DFT results

With PBE, we obtain for GeHfSn4N8 (Pm, No. 6) a mean distance from Sn to its 4 nearest neighbours of 2.058 Å and a mean distance from Hf to its 4 nearest neighbours of 2.031 Å.

With PBE, we obtain for ordered MgGe0.5Sn0.5N2 (Pc, No. 7) a mean distance from Sn to its 4 nearest neighbours of 2.071 Å.